The point defect Mg_Mo in molybdenum phosphide MoP (P3m1, trigonal) (sublattice concentration 1/18) was studied in DFT (PBEsol), where its density of states within about 0.4 eV of the Fermi energy equals 0.392 states/eV per atom.
Within DFT (PBEsol), W substituting for Mo in MoPd6Al (P4/mmm) (1 in 4) is found to have a density of states within about 0.4 eV of the Fermi energy of 0.646 states/eV per atom, a spin polarisation near the Fermi level of 14.58 %, a total spin magnetic moment of the cell of 2.521 Bohr magnetons and a largest single-site spin moment (m_max) of 0.651 Bohr magnetons.
Within r2SCAN-L, the point defect Hg_Au in Ni₄AuIn intermetallic (F-43m, cubic) (sublattice concentration 1/4) (remark: not the ground state; doubtful) is found to have a density of states within about 0.4 eV of the Fermi energy of 1.101 states/eV per atom.
Within OFR2, Mg₄AlSn intermetallic (P4/mmm, tetragonal) is found to have a density of states within about 0.4 eV of the Fermi energy of 0.343 states/eV per atom.
The point defect Sn_In in TaCo₂In intermetallic (Fm-3m, cubic) (dopant: Sn, 25%) was studied in v2-sregTM, where its density of states within about 0.4 eV of the Fermi energy equals 0.224 states/eV per atom, its spin polarisation near the Fermi level equals 45.53 %, its total spin magnetic moment of the cell equals 9.001 Bohr magnetons and its largest single-site spin moment (m_max) equals 1.175 Bohr magnetons.
Within hybrid DFT (HSE06), Cr (Pm-3n) is found to have a density of states within about 0.4 eV of the Fermi energy of 0.396 states/eV per atom.
Within TM, FeInGaO4 (Imma) is found to have a density of states within about 0.4 eV of the Fermi energy of 0.139 states/eV per atom, a spin polarisation near the Fermi level of -18.58 % and a largest single-site spin moment (m_max) of 0.026 Bohr magnetons.
La5ScAs2S (Cm) was studied in r2SCAN+rVV10, where its density of states within about 0.4 eV of the Fermi energy equals 0.993 states/eV per atom and its mixing enthalpy with respect to C2/m Sc₆As₂S and C2/m La₆As₂S equals 50.89 meV atom⁻¹.
Within DFT (PBEsol), the point defect Lu_U (18-fold site) in uranium cobalt boride UCo₄B (P6/mmm, hexagonal) (sublattice concentration 1/6) (remark: doubtful) is found to have a density of states within about 0.4 eV of the Fermi energy of 1.182 states/eV per atom, a spin polarisation near the Fermi level of -29.77 %, a total spin magnetic moment of the cell of 5.915 Bohr magnetons and a largest single-site spin moment (m_max) of 1.098 Bohr magnetons.
The point defect O_N in zirconium indium nitride Zr₃InN (Cmcm, orthorhombic) (sublattice concentration 1/6) was studied in DFT (PBEsol), where its density of states within about 0.4 eV of the Fermi energy equals 0.589 states/eV per atom.
Within DFT (r2SCAN), the point defect Ge_Sn (8-fold site) in yttrium scandium tin oxide Y₂Sc₄Sn₃O₂ (I4/mmm, tetragonal) (sublattice concentration 1/9) is found to have a density of states within about 0.4 eV of the Fermi energy of 0.498 states/eV per atom.
the yttrium silver silicide Y₃Ag₂Si₄ (C2/m, monoclinic) was studied in DFT (r2SCAN), where its density of states within about 0.4 eV of the Fermi energy equals 0.343 states/eV per atom.
NiSbS (P2₁3, cubic) was studied in DFT-LDA, where its density of states within about 0.4 eV of the Fermi energy equals 0.481 states/eV per atom.
Mo₃VSe₆Te₂ (Cm, monoclinic) was studied in r2SCAN+D3(BJ), where its density of states within about 0.4 eV of the Fermi energy equals 0.442 states/eV per atom.
The point defect Vac_Ir× in LaTi₂Ir₂ intermetallic (I4/mmm, tetragonal) (25-atom host supercell) was studied in r2SCAN+SOC, where its density of states within about 0.4 eV of the Fermi energy equals 0.915 states/eV per atom.
Mn substituting for Co in SrCo2C2 (I4/mmm) (1 in 10) was studied in hybrid DFT (HSE06), where its density of states within about 0.4 eV of the Fermi energy equals 0.194 states/eV per atom.